First-principles data

C16H12N2O2 (P-1)
functional: r²SCAN+rVV10
hole mass along an axis tilted 4° from [01−1]: 2.1 m0
hole mass along an axis tilted 25° from [1−1−1]: 5.3 m0
effective hole mass along a direction 20° from the a axis: 23 m0

Ra3HgTa2O9 (P-3m1)
functional: r²SCAN
hole effective mass in the ab plane: 0.85 m0
effective hole mass along the crystallographic c axis: 0.88 m0

Sr2CuSbS5 (Cmc2_1)
functional: r²SCAN
effective hole mass parallel to a: 0.54 m0
effective hole mass along the crystallographic c axis: 2.9 m0
hole effective mass along b: 7.8 m0

RbLuTe2 (P63/mmc)
functional: r²SCAN+rVV10
hole effective mass in the ab plane: 0.39 m0
effective hole mass along the crystallographic c axis: 38 m0